Ga3Al2As2Sb3(11-20) surface (R3m, rhombohedral), film 4.3 angstroms in thickness
functional: DFT-PBE
surface energy σ: 0.40 J m⁻²

ZrTaC2(110) surface (P4/mmm, tetragonal), film 4.6 angstroms in thickness
functional: DFT-r2SCAN
remark: doubtful: it includes the strain energy of another functional's geometry
surface energy σ: 1.75 J m⁻²

Tl2VCS (P-6m2), (11-20) surface, 3.4 Å film
functional: DFT (LDA)
surface energy σ: 0.82 J m⁻²

Ga3AlN4(11-20) surface (P3m1, trigonal), film 4.8 angstroms in thickness
functional: DFT-PBE
surface energy σ: 1.85 J m⁻²

C40 VSi2(0001) surface (P6222, hexagonal), film 8.5 angstroms in thickness
functional: PET-OMat-S (machine-learned potential)
surface energy σ: 1.98 J m⁻²

TiTaSi2(11-20) surface (R-3m, rhombohedral), film 7.2 angstroms in thickness
functional: DFT-r2SCAN
remark: doubtful: it includes the strain energy of another functional's geometry
surface energy σ: 1.91 J m⁻²

W2Mo (Fmmm), (010) surface, 6.8 Å film
functional: PET-OMat-S (machine-learned potential)
surface energy σ: 3.09 J m⁻²

TaP(110) surface (I41md, tetragonal), film 7.0 angstroms in thickness
functional: PET-OMAD-S (machine-learned potential)
surface energy σ: 2.59 J m⁻²

PtSn4(110) surface (Ccce, orthorhombic), film 5.6 angstroms in thickness
functional: r²SCAN+rVV10
remark: doubtful: it includes the strain energy of another functional's geometry
surface energy σ: 0.72 J m⁻²

antifluorite Be2B (Fm-3m), (311) surface, 11.0 Å film
functional: DFT-PBE
surface energy σ: 3.01 J m⁻²

D022-TiGa3(100) surface, film 3.8 angstroms in thickness
functional: DFT-PBEsol
remark: doubtful: it includes the strain energy of another functional's geometry
surface energy σ: 1.61 J m⁻²

Sc2CSe(11-20) surface (P3m1, trigonal), film 5.7 angstroms in thickness
functional: DFT-PBE
surface energy σ: 0.70 J m⁻²

theta-Al2O3(100) surface, film 17.4 angstroms in thickness
functional: PBE+D3
surface energy σ: 0.93 J m⁻²
experimental value: Al2O3 (phase not stated): mean surface energy 0.905 J/m² (polycrystal)

monoclinic NaNiO2(100) surface, film 10.0 angstroms in thickness
functional: vdW-DF-cx
remark: doubtful: it includes the strain energy of another functional's geometry
surface energy σ: 1.26 J m⁻²

Nb2Mo3(100) surface (C2/m, monoclinic), film 13.0 angstroms in thickness
functional: r²SCAN+rVV10
remark: doubtful: it includes the strain energy of another functional's geometry
surface energy σ: 3.41 J m⁻²

rock-salt AlAs(001) surface (Fm-3m, cubic), film 15.9 angstroms in thickness
functional: PET-OMAD-S (machine-learned potential)
surface energy σ: 0.45 J m⁻²

HgZnSSe(11-20) surface (P3m1, trigonal), film 6.0 angstroms in thickness
functional: DFT-PBEsol
surface energy σ: 0.22 J m⁻²

Cd2ZnTe3(110) surface (Cmc21, orthorhombic), film 13.2 angstroms in thickness
functional: RPBE
remark: doubtful: it includes the strain energy of another functional's geometry
surface energy σ: 0.15 J m⁻²

CaCrO4(110) surface (I41/amd, tetragonal), film 5.2 angstroms in thickness
functional: MS2
remark: doubtful: it includes the strain energy of another functional's geometry
surface energy σ: 0.48 J m⁻²

PdTeSe(11-20) surface (P3m1, trigonal), film 9.9 angstroms in thickness
functional: SevenNet-l3i5 (machine-learned potential)
surface energy σ: 0.36 J m⁻²

In2GaSb3(11-20) surface (P3m1, trigonal), film 9.0 angstroms in thickness
functional: DFT-PBEsol
surface energy σ: 0.45 J m⁻²

NiSbS(001) surface (P213, cubic), film 8.8 angstroms in thickness
functional: DFT-r2SCAN
surface energy σ: 0.50 J m⁻²

BiSb(11-20) surface (R3m, rhombohedral), film 6.7 angstroms in thickness
functional: DFT-PBE
remark: doubtful: it includes the strain energy of another functional's geometry
surface energy σ: 0.44 J m⁻²

Ti2InN3 (P-3m1), (10-10) surface, 8.0 Å film
functional: DFT-PBEsol
surface energy σ: 1.66 J m⁻²

AlBN2(11-20) surface (P3m1, trigonal), film 7.2 angstroms in thickness
functional: SevenNet-l3i5 (machine-learned potential)
surface energy σ: 0.79 J m⁻²

cubic InN(110) surface, film 10.6 angstroms in thickness
functional: DFT-PBE
remark: doubtful: it includes the strain energy of another functional's geometry
surface energy σ: 1.32 J m⁻²

CoNiGeSi(001) surface (P21, monoclinic), film 13.6 angstroms in thickness
functional: r²SCAN+rVV10
remark: doubtful: it includes the strain energy of another functional's geometry
surface energy σ: 1.36 J m⁻²

Fe2Mn(001) surface (I4/mmm, tetragonal), film 5.3 angstroms in thickness
functional: DFT-PBEsol
remark: doubtful
surface energy σ: 3.20 J m⁻²

TiSi(100) surface (Cmmm, orthorhombic), film 7.2 angstroms in thickness
functional: DFT-PBEsol
surface energy σ: 1.73 J m⁻²

Ni2GaBi (Pmc21), (010) surface, 6.0 Å film
functional: RPBE
remark: doubtful: it includes the strain energy of another functional's geometry
surface energy σ: 0.27 J m⁻²

MnCoPdNi(110) surface (Pmm2, orthorhombic), film 4.2 angstroms in thickness
functional: DFT-PBEsol
surface energy σ: 1.98 J m⁻²

FeNiB2(010) surface (P21/m, monoclinic), film 4.5 angstroms in thickness
functional: DFT (LDA)
remark: doubtful: it includes the strain energy of another functional's geometry
surface energy σ: 3.58 J m⁻²